Computed values

Crystal & Functional & Shortest bond from adsorbate B to surface Rh [Å] & Shortest bond from adsorbate C to surface Rh [Å] & B-C bond length within the adsorbate [Å] \\
\hline
BC on the (111) surface of rhodium & rev-vdW-DF2 & 2.00 & 1.93 & 1.53 \\